| Crystal | System | Method | Remark | Result |
|---|---|---|---|---|
| Si vacancy with added H near the interface of HfO2/SiO2 on Si0.75Ge0.25(001) strained to Si | 3.1 Å into the Si0.75Ge0.25 from interface 1, the upper (001) face of Si0.75Ge0.25 against SiO2 | HSE06 hybrid DFT | one site in one model; not checked against measurements | Eb (>0 bound) vs. interstitial H at 6.6 Å in Si0.75Ge0.25, EF = E_VBM(Si0.75Ge0.25) 2.10 eV |
| In-Ga-O in the amorphous phase (In:Ga at. ratio 1:2) | O atom (bonded to 1 In and 2 Ga; 3.42 Å from the defect) at interstitial H (charge -1; as H on metal; nearest metals In at 1.8 Å, Ga at 2.3 Å, Ga at 2.5 Å, In at 3.0 Å and In at 3.1 Å) | r2SCAN meta-GGA | such values missed their lab check; a learned potential made the glass; usually not the lowest form at this charge | ¹⁷O quadrupole coupling C_Q (eQV_zz/h) 5.90 MHz; asymmetry parameter η of the electric field gradient tensor 0.36 |